First-principles data

SnSTe [Pm, #6], Pm order with 43% unlike pairs
functional: OFR2
remark: doubtful: it includes the strain energy of another functional's geometry
ΔE vs. Aem2 order: -37.77 meV/atom